First-principles data

Task: estimate the PBEsol on r2SCAN geometries result for Ir diffusion via vacancies in Al<sub>3</sub>Nb [#139] (on the Al sublattice, in a pair with one Al vacancy) (remark: not checked against measurements; activation energies built on it missed their lab check).
Answer: migration energy in the (001) plane 1.78 eV, upper-bound activation energy for migration in three dimensions 1.95 eV and highest saddle-point energy for solute jumps, relative to the most stable solute–vacancy pair 1.78 eV

Q: What does GGA-PBEsol give for vacancy-mediated La diffusion on the B sublattice in zinc-blende AsB (path: the lowest for long-range travel, charge -3) (remark: not checked against measurements)?
A: The migration barrier E<sub>m</sub> is 2.66 eV, the pressure derivative of the migration barrier, dE_m/dP is -1.7 Å^3, the minimum ∂E<sub>m</sub>/∂ε<sub>biax</sub> over orientations, (001) plane, tensile strain positive is -14 meV/%, the highest slope of migration energy vs. tensile biaxial strain in the (001) plane among hop orientations is 76 meV/%, the smallest signed change in migration barrier per unit tensile strain over all orientations, uniaxial stress along [110] is -32 meV/% and the max. dE_m/dε over orientations (uniaxial stress ∥ [110], tensile ε > 0) is 52 meV/%.